Q: What does DFT (PBEsol) give for the (110) surface of Ti2Ga3 (P4/m) (8.8 Å film)?
A: The work function is 3.81 eV.

Q: What does DFT (PBEsol) give for the (010) surface of Ba2IrPdIn4 (Amm2) (11.3 Å film)?
A: The work function is 3.38 eV.

Task: estimate the vdW-DF-C09 result for the (100) surface plane of Ir3Co (Imm2) (8.1 Å thin film).
Answer: work function 4.53 eV

Q: What does DFT (PBEsol) give for the (001) surface plane of RhTaO4 (P2/c) (5.1 Å thin film)?
A: The work function is 5.63 eV.